Calculated properties

α-cristobalite SiO2(101) with 4.9 single silanols per nm², gain peak (mostly the O-H stretch of weakly hydrogen-bonded OH bonded to Si) in the infrared difference spectrum (after less before, reacting groups only, field normal to the surface, 20 cm-1 line width) of the step Mo(CO)6 → Mo(CO)5* + CO, 1.6 nm² cell
functional: r2SCAN+rVV10
remark: such values missed their lab check in r2SCAN+rVV10; the product may have lower forms
harmonic wavenumber: 3807 cm-1

Ni(iPr-amd)2 adsorbed on Ni/Si-terminated NiSi(111) precovered with 0.6 iPr-amd per nm², 1.54 nm² cell, iPr-amd: N,N'-diisopropylacetamidinate
functional: rev-vdW-DF2
remark: the surface itself rearranges
shortest bond from adsorbate Ni to surface Si: 2.30 Å
shortest bond from adsorbate Ni to surface Ni: 2.42 Å
shortest bond from adsorbate C to surface Si: 2.10 Å
shortest bond from adsorbate N to surface Si: 1.81 Å
longest C-C bond length within the adsorbate: 1.55 Å
longest Ni-N bond length within the adsorbate: 2.02 Å

reaction HCl* → Cl* + H* on Ru/Si-terminated CsCl-type RuSi(110) precovered with 6.2 P per nm², slab cell with a surface area of 0.97 nm²
functional: r2SCAN+rVV10//rev-vdW-DF2
remark: the same calculation in rev-vdW-DF2 missed its lab check on clean surfaces' barriers
activation barrier from the adsorbed reactant: 0.35 eV
energy of the transition state relative to the gas-phase reactant: 0.06 eV

θ-Al2O3 (C2/m), N on O's site next to a vacancy of Al, charge -3, spin 1/2, on the Al site with 4 O at a mean 1.77 Å and the O site with 3 Al at a mean 1.83 Å, about Cs symmetry, nucleus: Al with 5 O at 1.87 to 2.06 Å and 1 N at 1.92 Å, 1.92 Å from the atom with the most spin, mean of 2 alike
functional: PBEsol on HSE06 geometries
quadrupole coupling eQVzz/h of ²⁷Al: -6.72 MHz
net spin on the atom (in its Voronoi cell): 0.002 electrons